formula & space group & case & theory & total energy per atom referenced to zero strain [meV/atom] & mean in-plane stress (negative in compression) [GPa] \\
\hline
monoclinic AuCu5Sn6 & C2/m & -1.5% biaxial strain in the (010) plane & PET-OMat-S (machine-learned potential) & 2.290 & -1.212 \\